Calculated properties

compound & symmetry & functional & result \\
\hline
Na$_{2}$Pb$_{2}$O$_{5}$ & Cmcm & r2SCAN & magnetic moment 0.0 Bohr magnetons per atom \\
K2GeAs2O6 & R-3m & HSE06, of the electrons alone, at long wavelengths & n$_{max}$ − n$_{min}$ 0.245; refraction index 1.810 \\